{"compound": "Ti₄N₃O", "space_group": "#65", "method": "LDA", "ΔEf [eV per atom]": -2.40}
{"compound": "W₃TaRh₂", "space_group": "#42", "method": "BEEF-vdW", "ΔEf [eV per atom]": 0.09}